We ran LDA on Fe5GaSi2 (space group I4/mmm) and found that its DOS within ~0.2 eV of EF is 0.460 states/eV per atom, its spin polarisation of the electronic states near the Fermi level is 15.12 %, its GH is 149.5 GPa, its Hill-averaged Young's modulus is 378.7 GPa, its elastic stiffness constant C11 is 424.4 GPa and its elastic stiffness constant C12 is 198.8 GPa.
When BaAg2MnS4 (space group I222) (+0.75% shear strain between [001] and [100]) is calculated with optB88-vdW, the DOS within ~0.2 eV of EF is 0.371 states/eV per atom, the spin polarisation of the electronic states near the Fermi level is 87.32 % and the largest single-site spin moment (m_max) is 2.942 μ_B.
We ran GGA-PBEsol on Ti4Mo3 (space group Cm) (+2% biaxial strain in the (010) plane) and found that its DOS within ~0.2 eV of EF is 1.215 states/eV per atom, its strain energy is 10.59 meV atom⁻¹ and its direction-averaged in-plane stress σip (positive for tension) is 5.133 GPa.
We ran HSEsol on Ru3Te2 (space group R32) and found that its DOS within ~0.2 eV of EF is 0.606 states/eV per atom.
We ran GGA-PBEsol on Au2Cu3NiBi2 (space group Amm2) and found that its DOS within ~0.2 eV of EF is 0.407 states/eV per atom.
We ran AM05 on Hf2PtNiSi4 (space group Pm) (+1.5% biaxial strain in the (001) plane) and found that its DOS within ~0.2 eV of EF is 0.312 states/eV per atom, its strain energy is 4.780 meV atom⁻¹ and its direction-averaged in-plane stress σip (positive for tension) is 3.454 GPa.
We ran GGA-PBEsol on HfTi3Ge4 (space group Pmmm) and found that its DOS within ~0.2 eV of EF is 0.550 states/eV per atom.
We ran r²SCAN on GaBiSe2Te (space group P3m1) (+1.6% biaxial strain in the (0001) plane) and found that its DOS within ~0.2 eV of EF is 0.051 states/eV per atom.
We ran LDA on a 2D sheet of Ti2SSe3 and found that its DOS within ~0.2 eV of EF is 0.281 states/eV per atom.
When Zr5N4 (space group I4/m) is calculated with SCAN+rVV10, the DOS within ~0.2 eV of EF is 0.457 states/eV per atom.
When Cr4FeIr4 (space group Imm2) is calculated with r²SCAN (remark: doubtful: the average over energy may be far from the value at the Fermi level itself, and can even change the other way), the DOS within ~0.2 eV of EF is 1.116 states/eV per atom.
When RaCrS2 (space group P4/nmm) is calculated with TASK, the DOS within ~0.2 eV of EF is 0.117 states/eV per atom, the spin polarisation of the electronic states near the Fermi level is 100 % and the largest single-site spin moment (m_max) is 3.831 μ_B.
When CoGe2 (space group P42/mnm) is calculated with r²SCAN, the DOS within ~0.2 eV of EF is 0.438 states/eV per atom, the GH is 56.06 GPa, the Hill-averaged Young's modulus is 145.6 GPa, the structural energy difference relative to the I4/mcm form is 6.88 meV atom⁻¹ and the Poisson's ratio νH in the Hill approximation is 0.298.
When TiVNiSi3 (space group Amm2) (on the lattice of TiNbNiSi3) is calculated with BEEF-vdW, the DOS within ~0.2 eV of EF is 0.739 states/eV per atom.
When La3O (space group R-3c) is calculated with r²SCAN, the DOS within ~0.2 eV of EF is 1.232 states/eV per atom.
We ran r2SCAN+rVV10 on WTe3 (space group Cmcm) (+5.4% shear strain between [001] and [100]) and found that its DOS within ~0.2 eV of EF is 0.370 states/eV per atom, its strain energy is 14.42 meV atom⁻¹ and its shear stress is 3.298 GPa.
When Y4Ru2NiGa (space group R-3m) (on the lattice of Sc4Ru2NiGa) is calculated with r²SCAN, the DOS within ~0.2 eV of EF is 0.526 states/eV per atom.
When BaCu2Ga2 (space group P4/nmm) is calculated with r²SCAN, the DOS within ~0.2 eV of EF is 0.458 states/eV per atom.
When TiMn2 (space group Fd-3m) (spins up-up-down-down) is calculated with GGA-PBEsol (remark: doubtful), the DOS within ~0.2 eV of EF is 1.613 states/eV per atom.
When TiPd2 (space group I4/mmm) (+3% uniaxial strain along [100]) is calculated with GGA-PBEsol, the DOS within ~0.2 eV of EF is 0.582 states/eV per atom, the mean Fermi velocity ⟨vF⟩ is 3.654 10⁵ m/s, the strain energy is -5.575 meV atom⁻¹ and the stress along the uniaxial loading direction (positive for tension) is -2.134 GPa.
We ran HSE on Cd4ZnGaN2 (space group P-6m2) (on the lattice of Co4ZnGaN2) and found that its DOS within ~0.2 eV of EF is 0.297 states/eV per atom.
We ran GGA-PBEsol on Mo2V2C3 (space group R3m) (at 4 GPa) and found that its DOS within ~0.2 eV of EF is 0.564 states/eV per atom.
We ran HSE on Ca2IrNi3P4 (space group P-4m2) and found that its DOS within ~0.2 eV of EF is 0.425 states/eV per atom.
We ran vdW-DF-cx on TiMo2Ni (space group R-3m) and found that its DOS within ~0.2 eV of EF is 1.317 states/eV per atom and its mean Fermi velocity ⟨vF⟩ is 2.634 10⁵ m/s.